GGA-PBEsol run on In3GaSb2P2 (space group Cmm2), at 4 GPa finished: distance from gallium to the furthest atom in its first coordination sphere = 2.579 Å, change in cell volume = -6.091 %
HSE06@PBE run on Mg3Y2As4 (space group P-43m), +1.5% biaxial strain in the (001) plane, other dimensions held finished: calculated minimum direct band gap = 2.367 eV
WC run on rock-salt InN (space group Fm-3m) finished: density of electronic states g(E) within roughly 0.2 eV on either side of the Fermi level = 0.048 states/eV per atom
EAM (force field) run on 4H-Cu, +1.5% uniaxial strain along [11-20], other dimensions held finished: energy difference ΔE with respect to the unstrained lattice = 1.731 meV per atom, axial stress under uniaxial loading (tensile positive) = 3.046 GPa
PET-OMAD-S (machine-learned potential) run on Sn2Si5 (space group R3m) finished: isotropic shear modulus μ (Hill approximation) = 31.74 GPa, aggregate Young's modulus Y (VRH) = 82.36 GPa, single-crystal elastic constant C11 = 110.3 GPa, single-crystal elastic constant C12 = 45.54 GPa, single-crystal elastic constant C13 = 42.54 GPa, single-crystal elastic constant C33 = 129.4 GPa
r2SCAN meta-GGA run on CoNi4Si10 (space group I4/m) finished: V/N = 12.8 Å³/atom
HSE06@PBE run on Ta2O5 (space group Cmmm) finished: calculated Eg = 3.94 eV; vs experiment: Ta2O5 (phase not stated): band gap 3.9 eV
rVV10 run on TiSiO4 (space group P2/c), at 16 GPa finished: electron band mass = 2.23 m₀